{"compound": "Tl2RuCl2Br4", "space_group": "C2/m", "method": "r2SCAN meta-GGA", "heat of formation [eV atom⁻¹]": -0.89}
{"compound": "Co3NiO8", "space_group": "R-3m", "method": "HSE06 hybrid DFT", "remark": "doubtful: it includes the strain energy of another functional's geometry", "heat of formation [eV atom⁻¹]": -0.80}
{"compound": "NaLiMn3Te4", "space_group": "Cm", "method": "PET-OMat-S (machine-learned potential)", "heat of formation [eV atom⁻¹]": -0.38}
{"compound": "ordered Mo0.5W0.5Ru3Ge4", "space_group": "R3", "method": "r2SCAN meta-GGA", "heat of formation [eV atom⁻¹]": -0.16}
{"compound": "SrPt3Si2", "space_group": "P6/mmm", "method": "PET-OMAD-S (machine-learned potential)", "heat of formation [eV atom⁻¹]": -0.90}
{"compound": "Ti2C", "space_group": "P-3m1", "method": "AM05", "heat of formation [eV atom⁻¹]": -0.68}
{"compound": "ScTeSe", "space_group": "Cmcm", "method": "r2SCAN+rVV10", "heat of formation [eV atom⁻¹]": -1.44}
{"compound": "RbCuTe3", "space_group": "C2/c", "method": "PET-OMAD-S (machine-learned potential)", "remark": "doubtful: it relaxed to a cell whose proportions differ from the given one's by over 8%", "heat of formation [eV atom⁻¹]": -0.33}